DFT results

[r2SCAN+rVV10] slab of Si(110) whose top-layer atoms are each capped with one H, etch step (*Si)(*SiH)Si(OH)2 + H2O(g) + NH3(g) → (*SiH)Si(OH)3 + *SiH + NH3(g) (H2O breaking the Si-Si back bond, with NH3 as the proton's relay; once the site has reacted with 1 H2O), simulation box with 1.25 nm² in-plane area: length of the new Si-O bond in the product = 1.64 Å, length of the new Si-H bond in the product = 1.49 Å
[r2SCAN+rVV10] SiO2(101) (α-cristobalite, 4.9 single silanols/nm²), reaction O-H* + O-SiH2(NEt2)* → (O)2SiH2* + HNEt2 (later ligand exchange; following O-H* + SiH2(NEt2)2 → O-SiH2(NEt2)* + HNEt2; the grafted Si is bonded to one O of the surface), simulation box cross-sectional area: 1.63 nm2: length of the new Si-O bond in the product = 1.64 Å